Calculated properties

According to r²SCAN shifted to the HSE06 gap, Ba₂OsH₆ in #225 has a threshold energy for direct absorption of 10 per micrometer of 4.14 eV, a direct optical absorption coefficient α at λ = 589 nm of 0.00 per μm and an ideal PCE at 0.5 μm absorber thickness (direct transitions only) of 1.3 %.

According to DFT-r2SCAN, Sc₂SiP in #63 has an average QTAIM atomic volume of Sc of 11.1 Å3, an average QTAIM atomic volume of Si of 24.2 Å3 and an average QTAIM atomic volume of P of 27.9 Å3.

At the r²SCAN+SOC level, Mg₂VF₆ in #136 shows an orbital moment of V for c-axis magnetisation of -0.025 Bohr magnetons and a vanadium orbital moment m_orb for S ∥ a of -0.026 Bohr magnetons.

At the r²SCAN+U level, LiCaNiF6 in P-31c shows a K/μ of 2.16, a longitudinal elastic wave velocity (vl) of 5.84 km s⁻¹, a shear sound velocity of 3.12 km s⁻¹, a Debye velocity of 3.49 km s⁻¹, a Debye temp. of 453 K and a minimum lattice thermal conductivity of 1.3 W/(m·K).